Simulation summary

PBEsol run on Hf2Nb2TiC5 [R3m], W_Ti center, substitution level 1/4 finished: D(E) averaged from about 0.4 eV below to about 0.4 eV above EF = 0.293 states/eV per atom
r2SCAN run on Ti3Co2Ga3 [P31m], V_Co^{0} center, calculated in a cell of 24 atoms finished: D(E) averaged from about 0.4 eV below to about 0.4 eV above EF = 0.580 states/eV per atom
HSE06 run on L12 MnNi3 [Pm-3m], Pd substituting for Ni, 1 in 24 finished: D(E) averaged from about 0.4 eV below to about 0.4 eV above EF = 0.305 states/eV per atom, spin polarisation near the Fermi level = -23.24 %, total spin moment per cell = 46.09 μB, largest local spin magnetic moment μ_spin = 3.877 μB
OFR2 run on LuPd2Si [Pnma] finished: D(E) averaged from about 0.4 eV below to about 0.4 eV above EF = 0.377 states/eV per atom
BEEF-vdW run on Sc4Ir2PdZn [R-3m], Ga_Zn center, substitution level 1/4 finished: D(E) averaged from about 0.4 eV below to about 0.4 eV above EF = 0.596 states/eV per atom
LDA run on ZnC [P-3m1], V_C^{0} center, calculated in a cell of 36 atoms (remark: doubtful) finished: D(E) averaged from about 0.4 eV below to about 0.4 eV above EF = 0.212 states/eV per atom
HSEsol run on beta′-Mg9Si5, Ir_Si center (site 1 of 3), substitution level 1/10 finished: D(E) averaged from about 0.4 eV below to about 0.4 eV above EF = 0.219 states/eV per atom
HSEsol run on BaSr2Ca3 [P4/mmm], V_Ba^{0} center, calculated in a cell of 24 atoms finished: D(E) averaged from about 0.4 eV below to about 0.4 eV above EF = 1.178 states/eV per atom
r2SCAN+SOC run on Ba2MgZn3Si4 [P-4m2], Pb substituting for Si (site 1 of 3), 12.5% Pb (remark: doubtful) finished: D(E) averaged from about 0.4 eV below to about 0.4 eV above EF = 0.265 states/eV per atom
HSE06 run on YTa2N4 [Cmcm], As substituting for N (next to 3 Ta and 2 Y), 1 in 24 finished: D(E) averaged from about 0.4 eV below to about 0.4 eV above EF = 0.112 states/eV per atom
HSE06 run on HfTa5N6 [P-3m1], V_N^{0} center (site 1 of 3), calculated in a cell of 48 atoms finished: D(E) averaged from about 0.4 eV below to about 0.4 eV above EF = 0.247 states/eV per atom
LDA run on Sc2Ir [Fd-3m], W_Sc center (6-fold site), substitution level 1/16 finished: D(E) averaged from about 0.4 eV below to about 0.4 eV above EF = 0.828 states/eV per atom